| crystal | system | method | Zr-N distance (bond to the leaving group) [Å] | Zr-O distance (new bond) [Å] | angle between the new bond and the bond to the leaving group [degrees] |
|---|---|---|---|---|---|
| the intermediate in the aqueous cleavage of the Zr-N bond of ZrF3-NH2 (a cluster model of the oxidised surface of a nitride of Zr) by HF with H3O⁺ | 3 further explicit waters, etchant at 1 mol/L, its parts already together, a path on which the metal first binds the new group; at this point: with the bond whole and a new group other than water on the metal | B3LYP-D4/C-PCM | 2.358 | 2.241 | 85 |